Formula & Case & Theory & Remark & E$_{bind}$ vs. free atom (> 0 if bound) [eV] \\
\hline
a single Rh adatom on Si(110), with one H on each top Si atom & including any reaction with the surface & r2SCAN+rVV10 & this method missed its lab check; it reacts with the surface, and a lower structure may well be missing & 4.22 \\
Nb adatom on bare TiN(100) & unreacted with the surface & DFT (PBEsol) & the same calculation in r2SCAN+rVV10 missed its lab check; the program warned about an electronic state & 3.98 \\